{"formula": "NiZnGaBi", "sg": "P3m1", "xc": "LDA", "lowest optical phonon at the zone centre (negative if imaginary) [cm⁻¹]": 110.2}
{"formula": "ScTaFe2", "sg": "Fm-3m", "case": "(110) surface, 6.4 Å film", "xc": "r2SCAN", "remark": "doubtful", "density of states within about 0.2 eV of the Fermi level [states/eV per atom]": 1.154}